DFT results

HSE06 on r2SCAN geometries run on amorphous InGaZnO4, O atom (bonded to 2 Ga and 1 Zn at 1.82 to 1.98 Å), defect-free, quenched sample 2 (remark: such values missed their lab check; a learned potential made the glass) finished: quadrupole coupling C_Q of ¹⁷O = 4.92 MHz